Calculated properties

| Compound | Symmetry | System | Method | Result |
|---|---|---|---|---|
| C2H6Cl5SeTa | Cmc21 | -2% biaxial strain in the (001) plane | r2SCANh | calculated smallest direct gap 3.207 eV |
| In2GaAl2N5 | I-4m2 | - | PET-OMAD-S (machine-learned potential) | enthalpy of formation -0.7 eV/atom |
| rhombohedral Ge5Te6 | R-3m, #166 | -1% (0001) biaxial strain | r2SCAN+rVV10 | unit-cell edge length a 4.039 angstrom; unit-cell parameter c 62.42 angstrom; density 6.378 g/cm³; mean nearest-neighbour distance 2.826 angstrom; minimum first-shell coordination distance d_min of Te 2.770 angstrom; longest Te bond length in the first coordination shell 3.155 angstrom |
| trigonal Al2TeO6 | P-31m, #162 | +3% (11-20) biaxial strain | SCAN | mean atomic volume 10 A^3/atom |
| tetragonal LuSb2O4Cl | P4/mmm, #123 | - | PBEsol | average electron effective mass 0.25 m_0 |
| orthorhombic Ga6AlP3As4 | Imm2, #44 | - | PBEsol0 | calculated smallest direct gap 2.529 eV |
| tetragonal ordered In0.875Ga0.125Sb | P-4m2, #115 | uniaxially strained by +1.6% along [110], zero transverse strain | r2SCAN | energy relative to the unstrained structure 1.576 meV atom⁻¹; uniaxial stress (+ tensile, − compressive) 0.975 GPa |
| monoclinic ordered Mg0.25Zn0.75S0.75Se0.25 | Cm, #8 | - | DD-r2SCANH | calculated smallest direct gap 3.706 eV |